With r2SCAN+rVV10, we obtain for the band of the O-H stretch of weakly hydrogen-bonded OH bonded to Si (the lower in wavenumber of 2 such; 3 modes per cell) at the reacting site before the step O-H* + Hf(OMe)4 → O-Hf(OMe)3* + MeOH on α-cristobalite SiO2(101) slab bearing 4.9 single silanols (≡Si-OH) per square nanometer of surface (lateral cell size 1.6 nm²) (remark: such values missed their lab check in r2SCAN+rVV10; rough for a hydrogen-bonded group) an anharmonic wavenumber ν̃_anh (Morse approximation) of 3498 cm⁻¹.

With r2SCAN+rVV10, we obtain for the band of the O-H stretch of hydrogen-bonded OH bonded to Ga and In (one mode per cell) at the reacting site before the step O-H* + HfCl4 → O-HfCl3* + HCl on amorphous InGaZnO4 with 6.9 OH per nm² (1.2 nm² cell) (remark: such values missed their lab check in r2SCAN+rVV10; one small patch, and a learned potential made the glass; rough for a hydrogen-bonded group) an anharmonic wavenumber ν̃_anh (Morse approximation) of 3111 cm⁻¹.

Calculations on the band of the O-H stretch of hydrogen-bonded OH bonded to two Hf (one mode per cell) at the reacting site before the step O-H* + O-Hf(OH)3* → (O)2Hf(OH)2* + H2O (earlier: HfCl4 binds at O-H and loses Cl as HCl, then H2O replaces the grafted group's Cl with OH, releasing HCl (three times)) on hydroxylated monoclinic HfO2(-111) with terminal and bridging OH densities of 2.3 and 2.3 nm⁻² respectively (lateral cell size 1.3 nm²) with r2SCAN+rVV10 (remark: such values missed their lab check in r2SCAN+rVV10; rough for a hydrogen-bonded group) yield an anharmonic wavenumber ν̃_anh (Morse approximation) of 2738 cm⁻¹.